Simulation summary

Compound  Space group  Case  Functional  Relative permittivity ε<sub>r</sub> (static, AMSET input)  Effective PO phonon energy ħω_PO [meV]
MgZn2Te3  Cc  -  phonons at Γ and the response to a field (r²SCAN+rVV10)  9.2  28
BaCuCl<sub>3</sub>  Cmcm, orthorhombic  temperature: 900, bands: hse06, carriers: electrons, doping: 19  phonons at Γ and the response to a field (r²SCAN+rVV10)  7.3  24
InSbS3  Pnma  -  phonons at Γ and the response to a field (r²SCAN+rVV10)  26.6  26
InTe  P63/mmc  -  phonons at Γ and the response to a field (r²SCAN+rVV10)  10.4  21
Al2SiTe  I-42d  -  phonons at Γ and the response to a field (r²SCAN)  12.0  37
MgZnSi2As4  I-4  temperature: 600, bands: hse06, carriers: holes, doping: 19  phonons at Γ and the response to a field (r²SCAN)  11.9  38
Cu2HgSiTeS3  Cm  -  phonons at Γ and the response to a field (r²SCAN)  15.6  15
LiMg<sub>2</sub>GaSe<sub>4</sub>  Pmn2<sub>1</sub>, orthorhombic  temperature: 900, bands: hse06, carriers: holes, doping: 19  phonons at Γ and the response to a field (r²SCAN+rVV10)  7.2  40
LaAgOTe  P4/nmm, tetragonal  -  phonons at Γ and the response to a field (r²SCAN)  19.5  31
AgAlGeTe4  I-4  -  phonons at Γ and the response to a field (r²SCAN+rVV10)  12.2  21
NaPH2  C2/c  -  phonons at Γ and the response to a field (r²SCAN+rVV10)  7.8  25
InAsSe  Pnma, orthorhombic  -  phonons at Γ and the response to a field (r²SCAN+rVV10)  12.6  22
Ag<sub>2</sub>CdSiTe<sub>4</sub>  I-42m, tetragonal  -  phonons at Γ and the response to a field (r²SCAN)  11.9  17
Cu2GaAlSe2S2  C2  -  phonons at Γ and the response to a field (r²SCAN)  9.5  39
LaGeSe<sub>3</sub>  P2<sub>1</sub>/c, monoclinic  -  phonons at Γ and the response to a field (r²SCAN+rVV10)  15.5  21
Ag<sub>2</sub>CdSiSeS<sub>3</sub>  Cm, monoclinic  -  phonons at Γ and the response to a field (r²SCAN)  9.3  27